Sc4Te3Se in Pm-3m, #221, ordering with Imma symmetry, 50% of pairs unlike by WC (remark: doubtful: it includes the strain energy of another functional's geometry) -> heat of formation -1.26 eV/atom
Fe4IrCd5 in P4/mmm, #123 by MS-B86bl -> DOS near EF (about ±0.2 eV) 0.535 states/eV per atom, spin polarisation of the electronic states near the Fermi level -33.58 %, largest on-site spin moment 2.860 Bohr magnetons
CrPd12 in Im-3, #204 by WC (remark: not the ground state) -> net magnetization 0.09 μB/atom
Co3Ni in R-3m, #166 by MACE-MPA-0 (machine-learned potential) -> heat of formation 0.01 eV/atom
C10H4F2O2S in Pnma, #62, under 1.5 GPa pressure by LDA -> CBM effective mass 2.24 m₀
YSc2Pd3 in P4/mmm, #123, +1.6% biaxial strain parallel to (001) by vdW-DF-C09 -> DOS near EF (about ±0.2 eV) 0.688 states/eV per atom
AgTlS2 in R-3m by GGA-PBEsol -> DOS near EF (about ±0.2 eV) 0.541 states/eV per atom, mean carrier speed at the Fermi energy 4.695 10⁵ m/s
PuPt2 in Fd-3m, #227 by LDA -> wavenumber of the lowest-lying optical phonon at the Brillouin zone centre (negative if imaginary) 51.84 1/cm
In4GeSb2Se in I-42m, #121 by r²SCAN -> G_VRH 21.75 GPa, modulus of elasticity (Hill average) 56.19 GPa, second-order elastic constant C11 63.52 GPa, second-order elastic constant C12 36.12 GPa, second-order elastic constant C13 35.04 GPa, second-order elastic constant C33 65.20 GPa
Sc2CF2 in R-3m, #166 by HSE06+D3(BJ) -> CBM effective mass 0.64 m₀
HfB12 in Fm-3m by r²SCAN -> DOS near EF (about ±0.4 eV) 0.093 states/eV per atom
double perovskite tricalcium tungstate, -1.2% [100] uniaxial strain by GGA-PBEsol (remark: doubtful) -> hole effective mass mh* harmonically averaged over directions 4.027 m₀
MgCN2 (magnesium cyanamide) in R-3m, #166, -3% [0001] uniaxial strain by G0W0+BSE -> binding energy E_bind of the lowest momentum-direct exciton 1.046 eV, RI at 589 nm (incl. excitons) 1.917
SbGaS2Se in Cmc21 by HSE06+D3(BJ) -> calculated direct band gap 2.309 eV, median energy of optical transitions 5.041 eV
Sr2IrInO6 in C2/m, #12 by r²SCAN -> min. In–1NN distance 2.139 Å, distance from indium to the furthest atom in its first coordination sphere 2.140 Å
SbB2NAs2 in Imm2, #44 by r2SCAN+D3(BJ) -> distance from boron to the furthest atom in its first coordination sphere 2.049 Å
Co6PtGe4 in P3m1, #156, -1.5% biaxial strain parallel to (0001) by r²SCAN (remark: doubtful) -> strain energy 5.267 meV atom⁻¹, mean in-plane normal stress in the tension-positive convention -4.355 GPa
W2CoAl3 in R-3m, #166, +3% biaxial strain parallel to (0001) by HSE06 -> calculated energy gap 0.00 eV
Sc6Zr3SO2 in C2/m, #12 by HISS+SOC -> DOS near EF (about ±0.4 eV) 0.553 states/eV per atom
Fe2Pt2Ni3 in Cmmm, #65 by r²SCAN -> average volume per atom 12.6 Å³/atom
BaLiBi in P63/mmc, +5.4% shear strain between [0001] and [1-100] by r²SCAN -> hole effective mass mh* harmonically averaged over directions 0.200 m₀, strain energy 7.599 meV atom⁻¹, shearing stress (τ) 1.348 GPa
Rb2Li4Ac2BiSb3 in Cm by HSE06 -> calculated energy gap 1.23 eV
C2H4N2O2 in P21/c, #14 by r²SCAN -> calculated direct band gap 3.867 eV
Sn2SeTe, nanosheet, in-plane strain: -1%, biaxial by HSE06 -> calculated energy gap 1.08 eV